Computed values

Within r²SCAN+rVV10, orthorhombic Ag₂SO₄(011) on top of tetragonal LaOF(100) is found to have a work of separation of 1.19 J/m², a shortest distance across of 2.06 Å and an interface dipole of 1.99 eV.

Within r²SCAN+rVV10, a Zr(0001)/cubic perovskite-structured KMgF₃(110) stack is found to have a spacing of 2.36 Å.

Within r²SCAN+rVV10, orthorhombic CaSO₄(100) on top of trigonal BiPO₄(0001), coincidence cell 3 is found to have a work of separation of 0.602 J/m², a shortest distance across of 2.26 Å and an interface dipole of 0.613 eV.

an Au₃Hf gate electrode on ZrO₂ was studied in DFT-r2SCAN (remark: a learned potential made the glass), where its work function of the parted electrode equals 4.07 eV and its unrelaxed work of separation equals 2.20 J/m².

Within r²SCAN+rVV10, P4/nmm BiOBr(001) on Pnma Sb2S3(101), fit 2 is found to have a work of separation of 0.200 J/m², a shortest distance across of 3.54 Å and an interface dipole of 0.341 eV.

an orthorhombic TiSi(210) contact to trirutile MgSb₂O₆(101) was studied in r²SCAN+rVV10 with HSE06 band edges (remark: this method failed a lab check: a barrier's change between two metals on one substrate), where its electron barrier equals 0.594 eV and its hole barrier equals 2.68 eV.

an Ir(001)/fluorite-structured CaF₂(111) stack was studied in r²SCAN+rVV10 with HSE06 band edges, where its electron barrier equals 4.76 eV.

Within r²SCAN+rVV10, tetragonal ZnF₂(100) on top of orthorhombic PtO₂(010), coincidence cell 3 is found to have a work of separation of 2.61 J/m², a shortest distance across of 1.92 Å and an interface dipole of -0.554 eV.